At the rev-vdW-DF2 level, the band of the Si-H stretch of SiH3 bonded to O (the lower in wavenumber of 2 such; one mode per cell) at the reacting site before the step O-H* + O-SiH3* → (O)2SiH2* + H2 (earlier: SiH3(NiPr2) binds at O-H and loses NiPr2 as HNiPr2) on amorphous SiO2 with 4.1 OH per nm² (1.5 nm² cell) (remark: not checked against measurements; one small patch, and a learned potential made the glass) shows an infrared intensity (per cell, field normal to the surface) of 8.3 km/mol.
According to rev-vdW-DF2, the band of the Si-H stretch of SiH bonded to Ge and two Si (one mode per cell) at the reacting site before the step H* + H* → H2(g) (at two bonded surface atoms (Ge-H and Ge-H)) on hydrogen-covered silicon (110) (1.3 nm² cell) (remark: not checked against measurements) has an infrared intensity (per cell, field normal to the surface) of 10 km/mol.